Calculated properties

crystal & symmetry & method & magneto-crystalline anisotropy energy density K_MCA [MJ/m³] \\
\hline
orthorhombic V3Au & Cmmm & r2SCAN+SOC & 0.75 \\